crystal, system, functional, result
reactant complex of the gas-phase reaction Hf(CH3O)3Cp + Si(OH)(NH2)3 → Hf(OSi(NH2)3)(CH3O)2Cp + CH3OH, singlet; second reactant: a molecular model of a silanol on nitride; surface modeled: silicon nitride, ωB97X-D3(BJ), scissile Hf–O bond distance 2.05 angstrom; MBO of the Hf–O bond that breaks in the reaction 0.77; scissile H–O bond distance 0.99 angstrom; MBO of the H–O bond that breaks in the reaction 0.85; hafnium–oxygen distance for the bond that the reaction forms 3.82 angstrom; Mayer bond order of the new Hf–O bond made by the reaction 0.03
intermediate of the gas-phase reaction Hf(CH3O)3Cp + HOSiH2OSiH2OH → Hf(OSiH2OSiH2OH)(CH3O)2Cp + CH3OH, "singlet, whose only reacting bonds are the old Hf-O and the old H-O and the new Hf-O and the new H-O, off the path; path: direct proton transfer from the second OH; second reactant: a molecular model of a pair of neighbouring silanols; surface modeled: silica", ωB97X-D3(BJ), hafnium–oxygen distance for the bond that the reaction forms 2.42 angstrom; Mayer bond order of the new Hf–O bond made by the reaction 0.38; r(H–O) for the shorter of the bonds formed in the reaction 0.97 angstrom; bond order from Mayer analysis of the shorter H–O bond formed on going from reactants to products 0.93; H–O distance for the longer bond formed in the reaction 3.57 angstrom; bond order from Mayer analysis of the longer H–O bond formed on going from reactants to products 0.00